First-principles data

* F13O2V3 (P21/m): r2SCAN+U+rVV10 E_f -2.54 eV/atom
* Mo3Re3Tc2Zr4 (P-6m2): r2SCAN E_f -0.29 eV/atom
* Nb6O11V3 (P1): r2SCAN+U E_f -2.42 eV/atom
* Ag3Au4Pd5 (Pmm2): r2SCAN E_f -0.12 eV/atom
* BrGaHg2Te3 (P21): r2SCAN+rVV10 E_f -0.34 eV/atom
* TaW2As3 (P-6m2): r2SCAN+rVV10 E_f -0.14 eV/atom
* P3Sn4 (R-3m): PBEsol E_f -0.07 eV/atom
* BaTaNbO6 (P-1): r2SCANh E_f -3.20 eV/atom